Calculated properties

Crystal & Symmetry & Functional & Result \\
\hline
antiperovskite Sc3SnC & - & r2SCAN & zero point swelling 0.54 % of volume; volume at 300 K 18.69 Å³/atom; density at 300 K 4.72 g/cm³; static bulk modulus 107 GPa; bulk modulus at 0 K 105 GPa; bulk modulus at 300 K 104 GPa \\
YAlSe3 & Pm, #6 & r²SCAN+rVV10 & rms displacement along one axis at 298 K (Y) 0.112 Å; rms displacement along one axis at 298 K (Al) 0.113 Å; rms displacement along one axis at 298 K (Se) 0.117 Å \\